First-principles data

Within r2SCAN + Boltzmann transport with a constant mean free path, Pd₂Be (space group I4/mmm, No. 139) (r2SCAN lattice parameters and atomic positions) (remark: this method missed its lab check; a component's sign depends on the scattering that is assumed; the bands' parts of the mean Hall coefficient nearly cancel, so unequal scattering could change even its sign) is found to have an ordinary low-field Hall coefficient R_H for B ∥ a at 295 K (negative for electrons) of -0.794 ×10⁻¹⁰ m³/C, a 295 K low-field ordinary Hall coefficient (B along c, electrons negative, holes positive) of 0.785 ×10⁻¹⁰ m³/C and an orientation-averaged normal Hall coefficient at 295 K (low field, negative for n-type conduction) of -0.267 ×10⁻¹⁰ m³/C.

Within HSE06 + Boltzmann transport with a constant mean free path, YRe₄Si₂ (space group P4₂/mnm, No. 136) (r2SCAN lattice parameters and atomic positions) (remark: the same calculation in r2SCAN missed its lab check; so anisotropic that a polycrystal's value can lie far from the mean) is found to have an ordinary low-field Hall coefficient R_H for B ∥ a at 295 K (negative for electrons) of 1.35 ×10⁻¹⁰ m³/C, a 295 K low-field ordinary Hall coefficient (B along c, electrons negative, holes positive) of 0.262 ×10⁻¹⁰ m³/C and an orientation-averaged normal Hall coefficient at 295 K (low field, negative for n-type conduction) of 0.985 ×10⁻¹⁰ m³/C.

B2 LuIr (r2SCAN lattice parameters and atomic positions) was studied in LAK + Boltzmann transport with a constant relaxation time (remark: the same calculation in r2SCAN missed its lab check on Hall coefficients for a constant mean free path; the mean Hall coefficient's sign depends on the scattering that is assumed), where its low-field ordinary Hall constant at 295 K (positive if hole-like) equals 8.67 ×10⁻¹⁰ m³/C.

BaGa₄ (space group I4/mmm, No. 139) (r2SCAN lattice parameters and atomic positions) was studied in r2SCAN + Boltzmann transport with a constant relaxation time (remark: this method missed its lab check on Hall coefficients for a constant mean free path; the mean Hall coefficient's sign depends on the scattering that is assumed), where its ordinary low-field Hall coefficient R_H for B ∥ a at 295 K (negative for electrons) equals 3.45 ×10⁻¹⁰ m³/C, its 295 K low-field ordinary Hall coefficient (B along c, electrons negative, holes positive) equals -0.284 ×10⁻¹⁰ m³/C and its orientation-averaged normal Hall coefficient at 295 K (low field, negative for n-type conduction) equals 2.20 ×10⁻¹⁰ m³/C.

1T'-MoTe₂ (r2SCAN-optimized geometry with lattice parameters b < a < c) was studied in r2SCAN + Boltzmann transport with a constant mean free path (remark: this method missed its lab check; without dispersion, so weakly bound layers or chains may lie too far apart; so anisotropic that a polycrystal's value can lie far from the mean), where its orientation-averaged normal Hall coefficient at 295 K (low field, negative for n-type conduction) equals -55.6 ×10⁻¹⁰ m³/C.

CsCl-type RuSi (r2SCAN lattice parameters and atomic positions) was studied in LAK + Boltzmann transport with a constant mean free path (remark: the same calculation in r2SCAN missed its lab check; the mean Hall coefficient's sign depends on the scattering that is assumed), where its low-field ordinary Hall constant at 295 K (positive if hole-like) equals -1.60 ×10⁻¹⁰ m³/C.

Within PBEsol + Boltzmann transport with a constant relaxation time, CaRh₃B₂ (space group P6/mmm, No. 191) (r2SCAN lattice parameters and atomic positions) (remark: the same calculation in r2SCAN missed its lab check on Hall coefficients for a constant mean free path; a component's sign depends on the scattering that is assumed) is found to have an ordinary low-field Hall coefficient R_H for B ∥ a at 295 K (negative for electrons) of 3.10 ×10⁻¹⁰ m³/C, a 295 K low-field ordinary Hall coefficient (B along c, electrons negative, holes positive) of 3.84 ×10⁻¹⁰ m³/C and an orientation-averaged normal Hall coefficient at 295 K (low field, negative for n-type conduction) of 3.35 ×10⁻¹⁰ m³/C.

Within r2SCAN with spin–orbit coupling + Boltzmann transport with a constant relaxation time, CsK₂ (space group P6₃/mmc, No. 194) (r2SCAN lattice parameters and atomic positions) (remark: the same calculation in r2SCAN missed its lab check on Hall coefficients for a constant mean free path) is found to have an ordinary low-field Hall coefficient R_H for B ∥ a at 295 K (negative for electrons) of -9.31 ×10⁻¹⁰ m³/C, a 295 K low-field ordinary Hall coefficient (B along c, electrons negative, holes positive) of -4.78 ×10⁻¹⁰ m³/C and an orientation-averaged normal Hall coefficient at 295 K (low field, negative for n-type conduction) of -7.80 ×10⁻¹⁰ m³/C.

Within r2SCAN + Boltzmann transport with a constant relaxation time, Zr2Ni7 (space group C2/m) (r2SCAN structure, axes a < c < b) (remark: this method missed its lab check on Hall coefficients for a constant mean free path) is found to have an orientation-averaged normal Hall coefficient at 295 K (low field, negative for n-type conduction) of 2.32 ×10⁻¹⁰ m³/C.

Nb₃Ni₂Si (space group Fd-3m, No. 227) (r2SCAN lattice parameters and atomic positions) was studied in r2SCAN with spin–orbit coupling + Boltzmann transport with a constant relaxation time (remark: the same calculation in r2SCAN missed its lab check on Hall coefficients for a constant mean free path; may not be converged), where its low-field ordinary Hall constant at 295 K (positive if hole-like) equals -1.62 ×10⁻¹⁰ m³/C.

Within r2SCAN with spin–orbit coupling + Boltzmann transport with a constant mean free path, LaPdAs (space group P6₃/mmc, No. 194) (r2SCAN lattice parameters and atomic positions) (remark: the same calculation in r2SCAN missed its lab check; the mean Hall coefficient's sign depends on the scattering that is assumed; so anisotropic that a polycrystal's value can lie far from the mean) is found to have an ordinary low-field Hall coefficient R_H for B ∥ a at 295 K (negative for electrons) of -13.8 ×10⁻¹⁰ m³/C, a 295 K low-field ordinary Hall coefficient (B along c, electrons negative, holes positive) of -14.0 ×10⁻¹⁰ m³/C and an orientation-averaged normal Hall coefficient at 295 K (low field, negative for n-type conduction) of -13.9 ×10⁻¹⁰ m³/C.

LaPdPb (space group P-62m, No. 189) (r2SCAN lattice parameters and atomic positions) was studied in r2SCAN + Boltzmann transport with a constant mean free path (remark: this method missed its lab check; the bands' parts of the mean Hall coefficient nearly cancel, so unequal scattering could change even its sign; so anisotropic that a polycrystal's value can lie far from the mean), where its ordinary low-field Hall coefficient R_H for B ∥ a at 295 K (negative for electrons) equals 4.32 ×10⁻¹⁰ m³/C, its 295 K low-field ordinary Hall coefficient (B along c, electrons negative, holes positive) equals -24.6 ×10⁻¹⁰ m³/C and its orientation-averaged normal Hall coefficient at 295 K (low field, negative for n-type conduction) equals -5.33 ×10⁻¹⁰ m³/C.

Within PBEsol + Boltzmann transport with a constant mean free path, BaCd (space group Pm-3m) (r2SCAN structure) (remark: the same calculation in r2SCAN missed its lab check) is found to have a low-field ordinary Hall constant at 295 K (positive if hole-like) of 2.17 ×10⁻¹⁰ m³/C.

Within r2SCAN with spin–orbit coupling + Boltzmann transport with a constant mean free path, Ca₃Au₄ (space group R-3, No. 148) (r2SCAN lattice parameters and atomic positions) (remark: the same calculation in r2SCAN missed its lab check) is found to have an ordinary low-field Hall coefficient R_H for B ∥ a at 295 K (negative for electrons) of -1.42 ×10⁻¹⁰ m³/C, a 295 K low-field ordinary Hall coefficient (B along c, electrons negative, holes positive) of -2.71 ×10⁻¹⁰ m³/C and an orientation-averaged normal Hall coefficient at 295 K (low field, negative for n-type conduction) of -1.85 ×10⁻¹⁰ m³/C.

Within r2SCAN with spin–orbit coupling + Boltzmann transport with a constant relaxation time, SrPtGe (space group P2₁3, No. 198) (r2SCAN lattice parameters and atomic positions) (remark: the same calculation in r2SCAN missed its lab check on Hall coefficients for a constant mean free path) is found to have a low-field ordinary Hall constant at 295 K (positive if hole-like) of 10.9 ×10⁻¹⁰ m³/C.

CaMgPd (space group Pnma) (r2SCAN structure, axes b < a < c) was studied in LAK + Boltzmann transport with a constant mean free path (remark: the same calculation in r2SCAN missed its lab check), where its ordinary low-field Hall coefficient R_H for B ∥ a at 295 K (negative for electrons) equals -1.84 ×10⁻¹⁰ m³/C, its ordinary Hall coefficient for B ∥ b and ω_cτ ≪ 1 at 295 K (R_H < 0 for electrons) equals -0.400 ×10⁻¹⁰ m³/C, its 295 K low-field ordinary Hall coefficient (B along c, electrons negative, holes positive) equals -0.790 ×10⁻¹⁰ m³/C and its orientation-averaged normal Hall coefficient at 295 K (low field, negative for n-type conduction) equals -1.01 ×10⁻¹⁰ m³/C.